DFT results

Q: What does r²SCAN+rVV10 give for C8H12BClN4Se2Zn (P-1)?
A: The occupation n_3d per Zn atom is 10, the Zn 3d-band center vs. VBM (occupied states) is -6.32 eV, the occupation n_2p per B atom is 2.1, the B 2p-band center vs. VBM (occupied states) is -4.44 eV, the occupation n_2p per C atom is 2.7 and the C 2p-band center vs. VBM (occupied states) is -5.81 eV.